Simulation summary

1. cyclo[C(CHCH2)CHCHCHCH](ads) + O(ads) → cyclo[C(CHCH)CHCHCHCH](ads) + OH(ads) on Rh(211): optB88-vdW//rev-vdW-DF2 (remark: the same calculation in rev-vdW-DF2 missed its lab check) barrier height from the separately adsorbed reactants 1.26 eV